According to r²SCAN, AlGaAg<sub>2</sub>Se<sub>4</sub> in I-42m has a formation energy of -0.6 eV/atom.
At the r²SCAN+rVV10 level, PtNi<sub>5</sub>B<sub>6</sub> in Cm shows a formation energy of -0.1 eV/atom.
At the GGA-PBEsol level, AgYSe<sub>2</sub> in Pmm2 shows a formation energy of -1.1 eV/atom.
According to LAK, ScBa2TaO6 in Amm2 (remark: doubtful: it includes the strain energy of another functional's geometry) has a formation energy of -3.5 eV/atom.
At the vdW-DF2 level, Ti<sub>2</sub>GeC in R3m shows a formation energy of -0.7 eV/atom.
According to BLYP, InB3N4 in P-4m2 (remark: doubtful: it includes the strain energy of another functional's geometry) has a formation energy of -0.6 eV/atom.
According to r²SCAN, Tl<sub>2</sub>H<sub>2</sub>I<sub>3</sub>Br in Fmm2 has a formation energy of -0.6 eV/atom.
At the vdW-DF-C09 level, Al<sub>2</sub>La<sub>2</sub>Sc in Cmmm shows a formation energy of -0.2 eV/atom.
According to r²SCAN, RhTa<sub>2</sub>Si<sub>2</sub> in P4/mbm has a formation energy of -0.6 eV/atom.
According to r²SCAN+D3(BJ), XeBr<sub>2</sub> in I4/mmm has a formation energy of -0.1 eV/atom.
At the SCAN level, PbRhHfLi in F-43m shows a formation energy of -0.6 eV/atom.
At the r²SCAN+D4+SOC level, Zn<sub>2</sub>Ba<sub>3</sub>Sb<sub>4</sub> in C2/m shows a formation energy of -0.9 eV/atom.
At the TPSS level, Ba2ZnO2Cl2 in C2/m (remark: doubtful: it includes the strain energy of another functional's geometry) shows a formation energy of -2.3 eV/atom.
According to r²SCAN, Al<sub>3</sub>PtCu<sub>2</sub> in Cmmm has a formation energy of -0.5 eV/atom.
According to GGA-PBEsol, Ga<sub>5</sub>NSb<sub>4</sub> in Cm has a formation energy of 0.0 eV/atom.
According to optB88-vdW, RbTlHgS2 in P2/c has a formation energy of -0.6 eV/atom.
At the optPBE-vdW level, Rb4H4TeSSe2 in Cm shows a formation energy of -0.7 eV/atom.
According to RPA@r²SCAN, Heusler HfPd2Sn in Fm-3m has a formation energy of -0.8 eV/atom.
According to GGA-PBEsol, CoAg<sub>2</sub>Sr<sub>2</sub>O<sub>2</sub>S<sub>2</sub> in I4/mmm has a formation energy of -1.3 eV/atom.
According to rev-vdW-DF2, TiSrBr<sub>6</sub> in R-3m has a formation energy of -1.7 eV/atom.
According to DFT-LDA, ZnNiPtHf in F-43m (remark: doubtful: it includes the strain energy of another functional's geometry) has a formation energy of -0.7 eV/atom.
At the DFT-LDA level, Pb<sub>2</sub>VBr<sub>6</sub> in C2/m shows a formation energy of -1.2 eV/atom.
According to HSE, Au4Ag in I4/mmm has a formation energy of 0.0 eV/atom.
At the DFT-LDA level, SnInNi<sub>3</sub>Se<sub>2</sub> in R-3m shows a formation energy of -0.4 eV/atom.
At the r²SCAN level, stishovite (SiO<sub>2</sub>) in P4<sub>2</sub>/mnm (remark: doubtful: it includes the strain energy of another functional's geometry) shows a formation energy of -2.8 eV/atom. Experiment gives it a formation enthalpy of -874.4 kJ/mol (stishovite, 298 K).
At the r²SCAN level, Ge<sub>2</sub>S<sub>3</sub> in R-3 (remark: doubtful: it includes the strain energy of another functional's geometry) shows a formation energy of -0.1 eV/atom.
At the HSE level, AlW<sub>2</sub> in I4/mcm shows a formation energy of 0.2 eV/atom.
According to TPSS, L11 PdPt has a formation energy of 0.0 eV/atom.
According to r²SCAN, CdLiCsO<sub>2</sub> in C2/m has a formation energy of -1.5 eV/atom.
At the r²SCAN level, BaSrBiSbO6 in R3 shows a formation energy of -2.2 eV/atom.
At the r²SCAN level, AgMgSr<sub>4</sub> in P4/mmm shows a formation energy of -0.1 eV/atom.
According to GGA-PBEsol, PbCoFeCr in F-43m has a formation energy of 0.5 eV/atom.